NbTiCN (space group C2/m, #12), (110) face, 7.8 Å slab
functional: r2SCAN meta-GGA
E$_{vac}$ − E$_F$: 3.11 eV

AlInAg$_6$ (space group R$\bar{3}$, #148), (11$\bar{2}$0) face, 7.6 Å slab
functional: HSEsol
E$_{vac}$ − E$_F$: 4.32 eV

Zn$_3$Rh$_4$Sb (space group I4/mmm, #139), (100) face, 4.3 Å slab
functional: r2SCAN meta-GGA
E$_{vac}$ − E$_F$: 4.70 eV

Ta2Ir2AlSb (space group I-42d), (110) surface, 4.3 Å film
functional: TASK
E$_{vac}$ − E$_F$: 3.98 eV

CoNb (space group Pnma, #62), (010) face, 7.9 Å slab
functional: mBEEF
E$_{vac}$ − E$_F$: 4.51 eV

Sr6Pt2Au (space group P-31m), (11-20) surface, 3.7 Å film
functional: DFT (PBEsol)
E$_{vac}$ − E$_F$: 2.61 eV

AlGa$_2$Ca (space group Pnma, #62), (001) face, 16.7 Å slab
functional: HISS
E$_{vac}$ − E$_F$: 3.77 eV

InNi$_3$ (space group I4/mmm, #139), (100) face, 5.7 Å slab
functional: BEEF-vdW
E$_{vac}$ − E$_F$: 4.79 eV

AlLa$_6$Sb$_2$, (10$\bar{1}$0) slab, approximately 7 Å thick, indexed in the unit cell of the ordered structure
functional: BLYP
E$_{vac}$ − E$_F$: 1.76 eV

MgYPt2 (space group Fm-3m), (110) surface, 4.7 Å film
functional: mBEEF
E$_{vac}$ − E$_F$: 3.34 eV

Cu$_4$Pt$_5$ (space group I4/mmm, #139), (100) face, 16.1 Å slab
functional: HSE06 hybrid DFT
E$_{vac}$ − E$_F$: 4.93 eV

Al$_3$Ag$_5$ (space group C2/m, #12), (100) face, 4.6 Å slab
functional: HSE06 hybrid DFT
remark: doubtful
E$_{vac}$ − E$_F$: 4.19 eV

NiSrGe$_2$ (space group R$\bar{3}$m, #166), (11$\bar{2}$0) face, 4.0 Å slab
functional: r2SCAN meta-GGA
E$_{vac}$ − E$_F$: 3.36 eV

PdIrLa$_2$ (space group P2$_1$/m, #11), (010) face, 6.5 Å slab
functional: N12
E$_{vac}$ − E$_F$: 2.77 eV

Zn$_3$Ca$_2$ (space group P4/mbm, #127), (100) face, 10.6 Å slab
functional: r2SCAN meta-GGA
E$_{vac}$ − E$_F$: 2.57 eV

YWC2 (space group Pnma), (110) surface, 7.2 Å film
functional: WC
E$_{vac}$ − E$_F$: 3.78 eV